Simulation summary

- Sr2AgAuO4 (C2/m), neutral F interstitial, 24-atom cell: PBEsol (remark: doubtful: the moment doesn't fit the electron count, so bands are partly filled on this k-mesh) net spin moment of the cell 0.628 μB, largest spin moment on one atom 0.080 μB
- weberite (Na₂MgAlF₇), neutral point defect V(F) (next to 2 Mg), 44-atom cell: r2SCAN+rVV10 net spin moment of the cell 1 μB, largest spin moment on one atom 0.029 μB
- SrAl4O7 (C2/c), P substituting for O (site 4 of 4), 1 in 14: r2SCAN net spin moment of the cell 1 μB, largest spin moment on one atom 0.398 μB
- BaBr₂F₈ (barium tetrafluorobromate) (I4̄, tetragonal), point defect O(F) (site 2 of 4), 1 in 32: PBEsol net spin moment of the cell 1 μB, largest spin moment on one atom 0.405 μB